HSE06 run on CdHg2Te3 (space group I-4m2), Ga substituting for Hg, 1 in 10 finished: computed maximum bandgap in the neighbourhood of the Fermi energy = 0.332 eV, computed gap between the highest occupied and lowest unoccupied levels = 0.000 eV
GW (G0W0 from PBE) run on Mo2SeS3, two-dimensional crystal finished: computed electronic band gap = 2.50 eV
PBEsol run on Li3Hg2In3SeS7 (space group P1) finished: K_0 = 43 GPa
r²SCAN+rVV10 run on Pb2SeTe (space group C2/m, No. 12), (010) face, 17.8 Å film finished: electron affinity = 3.88 eV
LDA run on MgScCu2Ga2 (space group P-3m1, No. 164), neutral Mg vacancy defect (Vac_Mg), 36-atom cell, from the pure elements (remark: doubtful: it includes the strain energy of another functional's geometry) finished: E_form = 2.27 eV
PBEsol run on moganite (SiO2) (space group C2/c), Zn substituting for Si (site 2 of 2), 1 in 18 finished: computed maximum bandgap in the neighbourhood of the Fermi energy = 5.082 eV, computed gap between the highest occupied and lowest unoccupied levels = 0.151 eV [expt.: undoped SiO2 (amorphous, fused silica): band gap 9.0 eV (298 K)]
HSE06 run on ZnReF6 (space group R-3), (11-20) surface, 5.2 Å film finished: net magnetic moment μ = 0.38 Bohr magnetons per atom
vdW-DF2 run on Rb4Ag2As2SeS7 (space group P1, No. 1), far pair finished: computed maximum bandgap in the neighbourhood of the Fermi energy = 1.364 eV, computed gap between the highest occupied and lowest unoccupied levels = 1.364 eV
HSE06 run on Ti3Rh2In3 (space group P-62m, No. 189) finished: DOS near E_F (about ±0.4 eV) = 0.348 states/eV per atom
r²SCAN+SOC run on LaYSbO2 (space group I4mm, No. 107), neutral La antisite on the Y site (La_Y), 25-atom cell, from the pure elements (remark: doubtful: it includes the strain energy of another functional's geometry) finished: E_form = 0.01 eV
r2SCAN run on In6AlP6As (space group R3m), Zn substituting for In (site 1 of 6), 1 in 18 finished: length of lattice vector a = 4.125 Å, lattice parameter c = 71.27 Å, mean distance between the dopant and its 4 nearest neighbours = 2.394 Å, change in average atomic volume = -1.268 %
rev-vdW-DF2 run on Ta4NbIr5 (space group P4/mmm, No. 123), (110) face, 8.1 Å film (remark: doubtful) finished: DOS near E_F (about ±0.2 eV) = 0.924 states/eV per atom